Calculated properties

non-crystalline In-Ga oxide of metal composition In:Ga = 2:1, O atom (bonded to 3 In at 2.07 to 2.17 Å), undefected host, quenched structure no. 4 / r2SCAN with semicore states (remark: such values missed their lab check; a learned potential made the glass) / nuclear quadrupole coupling constant C_Q of ¹⁷O: 3.23 MHz
amorphous multicomponent oxide with In, Ga and Zn cations in a mole ratio of 3:2:1, O atom (bonded to 1 In, 1 Ga and 1 Zn; 3.55 Å from the defect) at interstitial H (charge -1; as a hydroxyl; nearest metals Ga at 2.3 Å, Ga at 2.6 Å, Zn at 2.6 Å, Ga at 2.7 Å and In at 2.9 Å) / DFT (r2SCAN) (remark: such values missed their lab check; a learned potential made the glass; it may ionize in a larger cell; metals trap two of the electrons, and in HSE06 such forms are almost never as stable as charge +1) / nuclear quadrupole coupling constant C_Q of ¹⁷O: 6.19 MHz / EFG asymmetry parameter η: 0.32
amorphous InGaZnO4 (cooled at 3 K/ps), O atom (bonded to 2 In, 1 Ga and 1 Zn; 2.97 Å from the defect) at interstitial H (charge -1; as a hydroxyl; nearest metals Zn at 2.5 Å, In at 2.6 Å, In at 2.7 Å, In at 2.7 Å and In at 2.7 Å) / DFT (r2SCAN) (remark: such values missed their lab check; a learned potential made the glass; metals trap two of the electrons, and in HSE06 such forms are almost never as stable as charge +1; includes a lasting rearrangement of the glass) / nuclear quadrupole coupling constant C_Q of ¹⁷O: -2.58 MHz / EFG asymmetry parameter η: 0.62
amorphous multicomponent oxide with In, Ga and Zn cations in a mole ratio of 2:1:2, O atom (bonded to 1 In and 3 Zn; 3.36 Å from the defect) at interstitial H (charge -1; as a hydroxyl; nearest metals Zn at 2.4 Å, Zn at 2.5 Å, In at 2.7 Å, In at 2.9 Å and In at 3.0 Å) / DFT (r2SCAN) (remark: such values missed their lab check; a learned potential made the glass; it may ionize in a larger cell; metals trap two of the electrons, and in HSE06 such forms are almost never as stable as charge +1; includes a lasting rearrangement of the glass) / nuclear quadrupole coupling constant C_Q of ¹⁷O: -2.92 MHz / EFG asymmetry parameter η: 0.76